First-principles data

When an argon(110)/SiC2N4(110) stack, fit 3 is calculated with r2SCAN+rVV10, the minimum interfacial distance is 3.39 Å.

We ran r2SCAN+rVV10 on a TaIr3(110)/zinc telluride (110) stack, fit 2 and found that its minimum interfacial distance is 2.50 Å and its interfacial dipole shift is 0.488 eV.

We ran r2SCAN+rVV10 on a cobalt monoboride (210)/strontium stannate (101) stack and found that its minimum interfacial distance is 1.39 Å and its interfacial dipole shift is 0.460 eV.

When P6/mmm TaB2(10-11) on R-3m CdCl2(0001) is calculated with r2SCAN+rVV10, the minimum interfacial distance is 3.21 Å and the interfacial dipole shift is 0.331 eV.

We ran r2SCAN+rVV10 on Pbcn Mo2C(101) on F-43m BAs(111)B, fit 2 and found that its minimum interfacial distance is 1.59 Å and its interfacial dipole shift is -0.916 eV.

We ran r2SCAN+rVV10 on a TiW(100) [bcc (100)]/trigonal silica(01-11) stack and found that its minimum interfacial distance is 1.95 Å.

When a platinum(110)/Ge2ON2(110) stack is calculated with r2SCAN+rVV10, the minimum interfacial distance is 1.99 Å and the interfacial dipole shift is -0.180 eV.

We ran r2SCAN+rVV10 on a platinum(111)/iridium trifluoride (0001) stack and found that its minimum interfacial distance is 2.44 Å and its interfacial dipole shift is -1.12 eV.

When an indium(001)/AlInN2(010) [wurtzite (10-10)] stack is calculated with r2SCAN+rVV10, the minimum interfacial distance is 2.21 Å and the interfacial dipole shift is -0.150 eV.

We ran r2SCAN+rVV10 on Pm-3m TbHg(100) on P63mc InN(10-10) and found that its minimum interfacial distance is 2.38 Å and its interfacial dipole shift is -0.731 eV.

When a tungsten mononitride (10-10)/tetragonal zirconia(001) stack, fit 2 is calculated with r2SCAN+rVV10, the minimum interfacial distance is 2.78 Å and the interfacial dipole shift is -0.137 eV.

We ran r2SCAN+rVV10 on a cubic cesium lead bromide (100)/silicon(100) stack and found that its minimum interfacial distance is 2.33 Å and its interfacial dipole shift is -0.510 eV.

We ran r2SCAN+rVV10 on a PrMg(110)/cubic zinc sulfide (110) stack and found that its minimum interfacial distance is 2.82 Å and its interfacial dipole shift is -0.917 eV.

When Im-3m Fe(100) on Fdd2 Sr3P4(110) is calculated with r2SCAN+rVV10, the minimum interfacial distance is 2.33 Å and the interfacial dipole shift is 0.631 eV.

When P4/mmm Ba2Nb5O9(001) on F-43m BeTe(100), fit 2 is calculated with r2SCAN+rVV10, the minimum interfacial distance is 1.51 Å and the interfacial dipole shift is -1.95 eV.

When a trinickel silicide (111)/GST(0001) stack is calculated with r2SCAN+rVV10, the minimum interfacial distance is 2.54 Å and the interfacial dipole shift is 0.818 eV.

When a rhodium(100)/indium phosphide (100) stack is calculated with r2SCAN+rVV10, the minimum interfacial distance is 2.27 Å and the interfacial dipole shift is 1.10 eV.

When a titanium carbide (100)/calcium oxide (100) stack is calculated with r2SCAN+rVV10, the minimum interfacial distance is 2.00 Å and the interfacial dipole shift is 1.98 eV.

We ran r2SCAN+rVV10 on a titanium carbide (100)/cubic zinc sulfide (110) stack and found that its minimum interfacial distance is 2.21 Å and its interfacial dipole shift is -0.753 eV.

When a V8N(110)/potassium bismuthide (10-11) stack is calculated with r2SCAN+rVV10, the minimum interfacial distance is 2.80 Å and the interfacial dipole shift is 2.39 eV.

We ran r2SCAN+rVV10 on Fm-3m Co2FeAl(100) on Fm-3m MgS(100) and found that its minimum interfacial distance is 2.25 Å and its interfacial dipole shift is 1.35 eV.

We ran r2SCAN+rVV10 on Fm-3m Au(100) on P-3m1 La2O2S(0001) and found that its minimum interfacial distance is 2.32 Å and its interfacial dipole shift is 1.39 eV.

We ran r2SCAN+rVV10 on an α-W(100)/calcium oxide (100) stack and found that its minimum interfacial distance is 2.34 Å and its interfacial dipole shift is 3.72 eV.

When a silicon ditelluride (0001)/lithium selenide (111) stack is calculated with r2SCAN+rVV10, the minimum interfacial distance is 3.01 Å and the interfacial dipole shift is 0.229 eV.

We ran r2SCAN+rVV10 on Im-3m Fe(111) on F-43m BAs(111)B, fit 2 and found that its minimum interfacial distance is 1.96 Å and its interfacial dipole shift is -1.25 eV.

When a cubic tantalum nitride (100)/sodium fluoride (100) stack is calculated with r2SCAN+rVV10, the minimum interfacial distance is 2.28 Å and the interfacial dipole shift is 2.86 eV.

We ran r2SCAN+rVV10 on a platinum(111)/tellurium(10-10) stack and found that its minimum interfacial distance is 2.55 Å and its interfacial dipole shift is 1.23 eV.

We ran r2SCAN+rVV10 on Fm-3m Au(111) on P63/m Sr3GaN3(0001) and found that its minimum interfacial distance is 2.39 Å and its interfacial dipole shift is 2.63 eV.

When a titanium nitride (100)/potassium antimonide (10-11) stack is calculated with r2SCAN+rVV10, the minimum interfacial distance is 2.86 Å and the interfacial dipole shift is 1.25 eV.

We ran r2SCAN+rVV10 on a platinum(111)/indium fluoride (0001) stack and found that its minimum interfacial distance is 2.12 Å and its interfacial dipole shift is -0.614 eV.

We ran r2SCAN+rVV10 on a TaNi3(001)/ZnPtF6(01-12) stack and found that its minimum interfacial distance is 1.95 Å and its interfacial dipole shift is -2.74 eV.

We ran r2SCAN+rVV10 on a discandium carbide (10-10)/aluminum nitride (11-20) stack, fit 2 and found that its minimum interfacial distance is 2.12 Å and its interfacial dipole shift is -0.681 eV.